Computed values

## O-precovered Ru(0001) (0.25 ML, hcp sites, 2×2), surface Ru atom (bonded to O and 9 Ru, and to C of the adsorbate; 1.1 Å below the adsorbate-free surface's top heavy atom; one of 2 alike) beside intact adsorbed CF2, θ = 0.99 nm⁻²
r²SCAN on r²SCAN+rVV10 geometries results
remark: at best metastable, as a reacted form is lower
Bader charge of Ru (ground state): 0.32 e
Bader charge of Ru (with the core hole, counting its charge): -0.01 e